DFT results

r2SCAN gives Ti₂FeNi₉ (P4/mmm, no. 123) a ρ × λ (worst axis) of 38.5 ×10⁻¹⁶ Ω m² and a transport spin polarization of 1 %. r2SCAN gives V₅Mo₇ (C2/m, no. 12) a ρ × λ (worst axis) of 8.93 ×10⁻¹⁶ Ω m². r2SCAN predicts that Hf₂Cr₄Ge₃C₃ (C2/c, no. 15) has a ρ × λ (worst axis) of 35.9 ×10⁻¹⁶ Ω m². r2SCAN gives RhPd₂Sb₆ (P3̄1m, no. 162) a ρ × λ (worst axis) of 22.5 ×10⁻¹⁶ Ω m². r2SCAN predicts that La₃Cu₁₁ (Immm, no. 71) has a ρ × λ (worst axis) of 32.2 ×10⁻¹⁶ Ω m². r²SCAN+rVV10 predicts that La₆As₂PS₃ (C2/m, no. 12) has a ρ × λ (worst axis) of 23.8 ×10⁻¹⁶ Ω m². r2SCAN predicts that LaPtAuCd₂ (I4mm, no. 107) has a ρ × λ (worst axis) of 16.0 ×10⁻¹⁶ Ω m². r2SCAN predicts that CeIr5 (P6/mmm) has a ρ × λ (worst axis) of 11.4 ×10⁻¹⁶ Ω m² and a transport spin polarization of -7 %. r²SCAN+rVV10 gives Sc₆Bi₅Te (C2/m, no. 12) a ρ × λ (worst axis) of 35.2 ×10⁻¹⁶ Ω m². r2SCAN gives Sr₂Pd₅Cu₂Bi (P4/mbm, no. 127) a ρ × λ (worst axis) of 44.0 ×10⁻¹⁶ Ω m². r2SCAN gives La2Ir3CuSb4 (P-4m2) a ρ × λ (worst axis) of 45.7 ×10⁻¹⁶ Ω m². r2SCAN gives La₂Ir₂Al (C2/c, no. 15) a ρ × λ (worst axis) of 38.7 ×10⁻¹⁶ Ω m². r²SCAN+rVV10 predicts that AuIn6Bi2 (P2/m) has a ρ × λ (worst axis) of 30.5 ×10⁻¹⁶ Ω m². r2SCAN predicts that MgPd₄Ag (Cmmm, no. 65) has a ρ × λ (worst axis) of 14.3 ×10⁻¹⁶ Ω m². r2SCAN predicts that VNiPt₂ (Pmmn, no. 59) has a ρ × λ (worst axis) of 24.1 ×10⁻¹⁶ Ω m². r2SCAN predicts that Sr₂Au₄Sn₃Sb (P4̄m2, no. 115) has a ρ × λ (worst axis) of 34.2 ×10⁻¹⁶ Ω m².